With r2SCAN+rVV10, we obtain for an unsupported 8-cation-layer (011) slab cleaved from ferroelectric o-Hf0.5Zr0.5O2 (Pca21) (polar axis c, Hf and Zr in alternate planes, with 5 H2O taken up on each face per 37 Å² cell) (remark: not checked against measurements) a mean bond distance from O to its 3 nearest-neighbor cations at the surface the polarization points away from of 2.07 angstrom, an average net Bader charge of O with 3 cation neighbors at the P− surface of -1.28 e, an avg. OH–cation bond length (OH bound to 1 cation, negative polar face) of 2.07 angstrom, a mean net charge from Bader analysis of OH with 1 cation neighbour on the polarisation's negative face of -0.67 e, a mean metal–OH distance for OH bonded to 2 metal atoms at the negative polar face of 2.16 angstrom and an avg. Bader partial charge of OH (bound to 2 cations, negative polar surface) of -0.70 e.

Calculations on a free-standing (111) film of 5 cation layers cut from rhombohedral (R3) HfO2 (indexed on a 5.1 × 5.1 × 5.1 Å cell, with 4 H2O taken up on each face per 44 Å² cell, faces named by its polarization as cut) with r2SCAN+rVV10 (remark: not checked against measurements; the film left that phase as it relaxed, and what it became depends on the search) yield an average bond length d_avg of O coordinated to 3 metal atoms at the surface with positive polarization charge of 2.08 angstrom, an average Bader charge of 3-fold coordinated O on the positive polar surface of -1.30 e, an average bond length d_avg of O coordinated to 4 metal atoms at the surface with positive polarization charge of 2.22 angstrom, an average Bader charge of 4-fold coordinated O on the positive polar surface of -1.35 e, an average cation–OH bond length for 1-fold coordinated OH on the positive polar surface of 2.06 angstrom and an avg. Bader partial charge of OH (bound to 1 cation, positive polar surface) of -0.68 e.

With r2SCAN+rVV10, we obtain for a free-standing (111) film of 5 cation layers cut from polar orthorhombic (Pca21) ZrO2 (polar axis c, with 6 H2O taken up on each face per 46 Å² cell) (remark: not checked against measurements) a mean bond distance from O to its 3 nearest-neighbor cations at the surface the polarization points away from of 2.12 angstrom, an average net Bader charge of O with 3 cation neighbors at the P− surface of -1.32 e, a mean bond distance from O to its 4 nearest-neighbor cations at the surface the polarization points away from of 2.19 angstrom, an average net Bader charge of O with 4 cation neighbors at the P− surface of -1.35 e, an avg. OH–cation bond length (OH bound to 1 cation, negative polar face) of 2.09 angstrom and a mean net charge from Bader analysis of OH with 1 cation neighbour on the polarisation's negative face of -0.67 e.